First-principles data

An O atom (bonded to 2 In and 2 Zn at 2.02 to 2.12 Å) in InGaZnO4 in a low-density amorphous state at 5.24 g/cm³ (quenched sample no. 7, free of defects) was studied in LAK on r2SCAN geometries (remark: such values missed their lab check; a learned potential made the glass), where its ¹⁷O quadrupole coupling constant (C_Q) equals 1.57 MHz.